Computed values

Q: What does PET-MAD (a learned potential) give for one antimony atom moving along the Ge-O-Sn linkage (its two Si⁴⁺ replaced by Ge and Sn) in the amorphous SiO2 network (model A, across 18, 132° Si-O-Si angle)?
A: The form. energy w.r.t. the atom in c-Si is 1.17 eV and the reaction energy of the hop is -0.571 eV.

Task: estimate the PET-MAD (a learned potential) result for N hopping along Si²⁺-S(for O)-Si³⁺ at a rough Si(001)/SiO2 interface (across 31: Si-O-Si 172°).
Answer: form. energy w.r.t. the atom in c-Si 0.909 eV and energy barrier for the hop 0.255 eV

Task: estimate the HSE06 (VASP, on a learned potential's structure) result for P migration along Si³⁺–O–Si³⁺ at the Si(110)/SiO2 interface (model E, across site 21, ∠Si–O–Si = 139°).
Answer: form. energy w.r.t. the atom in c-Si 4.24 eV and reaction energy of the hop 0.654 eV

Task: estimate the r2SCAN (CP2K, on a learned potential's structure) result for Pb migration along Si⁰–Ge–O (Ge replacing Si³⁺) at the Si(001)/SiO2 interface under +2.5% strain (model A, entry 1, Si–Si bond length 2.39 Å, Si–O–Si bond angle 118°).
Answer: form. energy w.r.t. the atom in c-Si 2.46 eV and reaction energy of the hop -0.964 eV